{"formula": "single O atom inserted into amorphous Ni₅₀Zr₅₀", "case": "most stable position in a single cell, zirconium neighbors at 2.09, 2.13, 2.13 and 2.14 Å", "xc": "r2SCAN", "remark": "a learned potential made the glass", "Bader charge of O [e]": -1.39, "rough partial volume of O [Å³]": 4.8, "largest displacement of a host atom (one of Zr) [Å]": 0.35}
{"formula": "bare Si0.5Ge0.5(100), with buckled dimers (p(2×2))", "case": "Si atom (in Cl3Si; bonded to 3 Cl, and to Ge of the surface) of reacted SiCl4 (split into Cl3Si (on Ge) and Cl (on Si)), coverage 0.82 per nm²", "xc": "r2SCAN+rVV10", "remark": "one random arrangement of the alloy; other products may be lower", "shortest bond length Si-Cl [Å]": 2.04, "longest bond length Si-Cl [Å]": 2.06, "bond length Si-Ge (to the surface) [Å]": 2.35, "height above the adsorbate-free surface's top heavy atom [Å]": 1.7}
{"formula": "dissociation of adsorbed RhCl(PF₃)₂ to adsorbed RhCl(PF₃) and PF₃ on the Rh(211) surface with NH preadsorbed at a coverage of 7.9 nm⁻²", "case": "slab cell with a surface area of 1.78 nm²", "xc": "harmonic transition-state theory on rev-vdW-DF2", "remark": "this method missed its lab check on clean surfaces' barriers; an adsorbed state may be short-lived; it may split as it lands; the saddle has no imaginary mode on a rigid slab; may be too fast, as any rise to the separated fragments isn't counted", "log10 of the forward rate constant in s⁻¹ (200 °C)": 11.7, "log10 of the forward rate constant in s⁻¹ (300 °C)": 11.7, "log10 of the forward rate constant in s⁻¹ (400 °C)": 11.7}
{"formula": "monoclinic ZrO₂", "case": "La_Zr–Y_Zr center, q = 0", "xc": "r2SCAN", "remark": "such values missed their lab check", "initial-state O 1s binding-energy shift from the perfect crystal (one atom 3.2 Å from the defect's centre, the higher in value of 2 sorts there) [eV]": -0.11, "initial-state O 1s binding-energy shift from the perfect crystal (one atom 3.4 Å from the defect's centre) [eV]": 0.04, "initial-state O 1s binding-energy shift from the perfect crystal (one atom 3.6 Å from the defect's centre) [eV]": -0.09, "initial-state O 1s binding-energy shift from the perfect crystal (one atom 4.0 Å from the defect's centre, the lower in value of 2 sorts there) [eV]": -0.22, "initial-state O 1s binding-energy shift from the perfect crystal (one atom 4.0 Å from the defect's centre, the higher in value of 2 sorts there) [eV]": 0.10, "initial-state O 1s binding-energy shift from the perfect crystal (one atom 4.4 Å from the defect's centre) [eV]": -0.25}
{"formula": "uncovered (110) face of molybdenum", "case": "band of the antisymmetric C-H stretch of CH3 bonded to O (2 modes per cell) at the reacting site before the step OMe* + H* → MeOH (earlier: MeOH dissociates at a bond to H), 1.1 nm² per periodic cell", "xc": "rev-vdW-DF2", "mean length of the stretching bonds [Å]": 1.102}
{"formula": "amorphous In-Ga-Zn oxide (In:Ga:Zn = 5:1:6)", "case": "In atom (bonded to 6 O at 2.11 to 2.30 Å), defect-free, quenched sample 6", "xc": "LAK on r2SCAN geometries", "remark": "such values missed their lab check, which had only other elements; a learned potential made the glass", "quadrupole coupling C_Q of ¹¹⁵In [MHz]": -197}
{"formula": "amorphous indium-gallium oxide (1:1 In:Ga)", "case": "O atom (bonded to 2 In and 1 Ga at 1.93 to 2.12 Å), quenched structure 5, no defects", "xc": "r2SCAN with semicore states", "remark": "such values missed their lab check; a learned potential made the glass", "quadrupole coupling C_Q of ¹⁷O [MHz]": 2.51}
{"formula": "atomic F adsorbed on Al/Cu-terminated η2-CuAl(001) (axes b < c < a)", "xc": "rev-vdW-DF2", "zero-point energy change on adsorption [eV]": 0.05, "net Bader charge on the adsorbate [e]": -0.90, "work function change on adsorption (one adsorbate per 1.23 nm²) [eV]": 0.42, "highest harmonic wavenumber of the adsorbate [cm-1]": 566}